Simulation summary

[HSE] Be2PbZnTe4 (P3m1, no. 156), on the lattice of Be2HgZnTe4: mean distance to the nearest neighbour = 2.512 Å, mean distance from the Pb site to its 4 nearest neighbours = 2.995 Å
[r²SCAN] Cs4RbCuO2Te (P4/mmm, no. 123), on the lattice of Cs4RbCuO2Se: mean distance to the nearest neighbour = 2.647 Å, mean distance from the Te site to its 12 nearest neighbours = 3.965 Å
[r²SCAN] MgScPtAu (F-43m, no. 216), on the lattice of MgScPtCu: mean distance to the nearest neighbour = 2.768 Å, mean distance from the Au site to its 8 nearest neighbours = 2.768 Å
[GGA-PBEsol] Sc3RhZn2 (P4/mmm), on the lattice of Y3RhZn2: mean distance to the nearest neighbour = 2.982 Å, mean distance from the Sc site to its first shell of neighbours = 3.157 Å
[r²SCAN] Sb3AlN3P (P3m1, no. 156), on the lattice of In3AlN3P: mean distance to the nearest neighbour = 2.113 Å, mean distance from the Sb site to its first shell of neighbours = 2.293 Å
[GGA-PBEsol] ordered Co2Ge0.5Si0.5 (P4/mmm, no. 123), on the lattice of Pt4GeSi: mean distance to the nearest neighbour = 2.439 Å, mean distance from the Co site to its 4 nearest neighbours = 2.501 Å
[r²SCAN] CaLiAuAl (Cmc21, no. 36), on the lattice of CaMgAuAl: mean distance to the nearest neighbour = 2.700 Å, mean distance from the Li site to its 12 nearest neighbours = 3.129 Å
[r²SCAN] Co2NiAl (P4/mmm, no. 123), -3% uniaxial strain along [110], other dimensions held: mean distance to the nearest neighbour = 2.352 Å, shortest distance from Al to its first shell of neighbours = 2.352 Å, longest distance from Al to its first shell of neighbours = 2.553 Å
[r²SCAN] ordered In0.75Al0.25Sb (Pm, no. 6), on the lattice of Ga3AlSb4: mean distance to the nearest neighbour = 2.625 Å, mean distance from the In site to its 4 nearest neighbours = 2.696 Å
[r²SCAN] Na2CdSnTe4 (I-4, no. 82), on the lattice of Na2ZnSnTe4: mean distance to the nearest neighbour = 2.823 Å, mean distance from the Cd site to its 4 nearest neighbours = 2.795 Å
[r²SCAN] MoGe2 (Fddd, no. 70), on the lattice of TiGe2: mean distance to the nearest neighbour = 2.619 Å, mean distance from the Mo site to its 10 nearest neighbours = 2.784 Å
[HSE] CdSiP2 (Pna21, no. 33), on the lattice of ZnSiP2: mean distance to the nearest neighbour = 2.245 Å, mean distance from the Cd site to its 4 nearest neighbours = 2.465 Å